Simulation summary

Formula & Space group & Method & Result \\
\hline
Ni3Pt2Co2 & R3m & GGA-PBEsol & mass density 13.45 g/cm³; mean nearest-neighbour (NN) spacing 2.507 Å; lattice parameter along the a axis 2.605 Å; c-axis length 43.11 Å; mean distance between the nickel site and the 12 closest atoms 2.570 Å \\
ZnPb2Sn2Te5 & R3m & GGA-PBEsol & mass density 7.456 g/cm³; mean nearest-neighbour (NN) spacing 3.073 Å; lattice parameter along the a axis 4.396 Å; c-axis length 54.09 Å; mean distance between the zinc site and the 6 closest atoms 2.931 Å \\